First-principles data

Compound  Symmetry  Functional  Remark  ΔH_mix relative to Zr2IrPtCu2Al2 (P-4m2) and Zr2CoPtCu2Al2 (P-4m2) [meV per atom]
Al4 Co1 Cu4 Ir1 Pt2 Zr4  I-42m  HISS  doubtful: it includes the strain energy of another functional's geometry  -3.175